LAK on r2SCAN geometries run on amorphous InGaZnO4 of low density (4.75 g/cm³), In atom (bonded to 4 O and 1 H; to 6 O without the defect; 1.91 Å from the defect) at an O vacancy holding one H (charge -1; as H on metal; the missing O was bonded to 1 In and 3 Zn; nearest metals Zn at 1.7 Å, In at 2.0 Å, Zn at 2.3 Å, Zn at 3.1 Å and Zn at 3.2 Å) (remark: such values missed their lab check, which had only other elements; a learned potential made the glass; it may ionize in a larger cell; metals trap two of the electrons, and in HSE06 such forms are almost never as stable as charge +1) finished: ¹¹⁵In quadrupolar coupling constant C_Q = -158 MHz
HSE06 on r2SCAN geometries run on amorphous In-Ga-Zn-O (In:Ga:Zn = 3:1:2), In atom (with a share of the trapped electrons; neighbours O at 2.08, 2.12, 2.19, 2.20 and 2.34 Å; nearest metal Ga at 3.07 Å; 2.19 Å from the defect) at an O vacancy holding one H (charge -1; as H on metal; the missing O was bonded to 3 In; nearest metals In at 1.5 Å, In at 2.2 Å, Ga at 2.5 Å, In at 2.7 Å and In at 3.5 Å) (remark: such values missed their lab check, which had only other elements; a learned potential made the glass; it may ionize in a larger cell; metals trap two of the electrons, and in HSE06 such forms are almost never as stable as charge +1; includes a lasting rearrangement of the glass) finished: ¹¹⁵In quadrupolar coupling constant C_Q = -301 MHz, electric field gradient asymmetry parameter = 0.40
LAK on r2SCAN geometries run on a-In-Zn-O (cation ratio In:Zn = 5:1), In atom (bonded to 5 O; 3.73 Å from the defect) at interstitial H (charge +1; as a hydroxyl; nearest metals In at 2.5 Å, In at 2.7 Å, In at 2.8 Å, In at 2.8 Å and In at 2.9 Å) (remark: such values missed their lab check, which had only other elements; a learned potential made the glass) finished: ¹¹⁵In quadrupolar coupling constant C_Q = 293 MHz
HSE06 on r2SCAN geometries run on amorphous In-Ga-Zn-O (In:Ga:Zn = 2:1:1), In atom (bonded to 4 O and 2 H; to 5 O without the defect; 1.84 Å from the defect) at an O vacancy holding two H (charge 0; as two H on metals; the missing O was bonded to 1 In, 1 Ga and 2 Zn; nearest metals In at 1.9 Å, Ga at 2.0 Å, Zn at 2.1 Å, Zn at 2.2 Å and Zn at 3.6 Å) (remark: such values missed their lab check, which had only other elements; a learned potential made the glass) finished: ¹¹⁵In quadrupolar coupling constant C_Q = -227 MHz
DFT (r2SCAN) run on a-In-Zn-O (cation ratio In:Zn = 1:3), In atom (bonded to 6 O at 2.14 to 2.40 Å), pristine, quenched model 2 (remark: such values missed their lab check, which had only other elements; a learned potential made the glass) finished: ¹¹⁵In quadrupolar coupling constant C_Q = 135 MHz, electric field gradient asymmetry parameter = 0.77
DFT (r2SCAN) run on a-In-Ga-O (cation ratio In:Ga = 3:1), In atom (bonded to 5 O; 3.93 Å from the defect) at an O vacancy holding two H (charge +2; as one H on metal and a hydroxyl; the missing O was bonded to 3 In; nearest metals In at 1.8 Å, In at 2.2 Å, In at 2.3 Å, In at 3.7 Å and In at 3.7 Å) (remark: such values missed their lab check, which had only other elements; a learned potential made the glass) finished: ¹¹⁵In quadrupolar coupling constant C_Q = 185 MHz, electric field gradient asymmetry parameter = 0.65
LAK on r2SCAN geometries run on a-In2O3, In atom (bonded to 6 O at 2.16 to 2.30 Å), pristine, quenched model 1 (remark: such values missed their lab check, which had only other elements; a learned potential made the glass) finished: ¹¹⁵In quadrupolar coupling constant C_Q = -124 MHz
DFT (r2SCAN) run on a-In-Zn-O (cation ratio In:Zn = 1:1), In atom (bonded to 5 O; 3.59 Å from the defect) at interstitial H (charge +1; as a hydroxyl; nearest metals In at 2.5 Å, In at 2.6 Å, In at 2.9 Å, In at 3.2 Å and Zn at 3.2 Å) (remark: such values missed their lab check, which had only other elements; a learned potential made the glass; includes a lasting rearrangement of the glass) finished: ¹¹⁵In quadrupolar coupling constant C_Q = -207 MHz, electric field gradient asymmetry parameter = 0.28
HSE06 on r2SCAN geometries run on amorphous In-Ga oxide (In:Ga = 2:1), In atom (bonded to 6 O at 2.14 to 2.21 Å), defect-free, quenched sample 2 (remark: such values missed their lab check, which had only other elements; a learned potential made the glass) finished: ¹¹⁵In quadrupolar coupling constant C_Q = -96 MHz
DFT (r2SCAN) run on amorphous In-Ga-Zn-O (In:Ga:Zn = 1:3:2), In atom (bonded to 5 O; 2.23 Å from the defect) at an O vacancy (charge 0; the missing O was bonded to 2 In and 1 Ga; nearest metals Ga at 1.6 Å, In at 1.7 Å, In at 2.2 Å, Zn at 2.7 Å and Ga at 2.7 Å) (remark: such values missed their lab check, which had only other elements; a learned potential made the glass; the sign means little, as η is near 1) finished: ¹¹⁵In quadrupolar coupling constant C_Q = 204 MHz, electric field gradient asymmetry parameter = 0.91
DFT (r2SCAN) run on amorphous In-Ga-Zn-O (In:Ga:Zn = 4:1:1), In atom (bonded to 5 O at 2.09 to 2.20 Å), pristine, quenched model 4 (remark: such values missed their lab check, which had only other elements; a learned potential made the glass) finished: ¹¹⁵In quadrupolar coupling constant C_Q = 310 MHz, electric field gradient asymmetry parameter = 0.40
r2SCAN with semicore states run on a-In-Ga-O (cation ratio In:Ga = 1:2), In atom (bonded to 5 O at 2.01 to 2.26 Å), pristine, quenched model 2 (remark: such values missed their lab check, which had only other elements; a learned potential made the glass) finished: ¹¹⁵In quadrupolar coupling constant C_Q = -442 MHz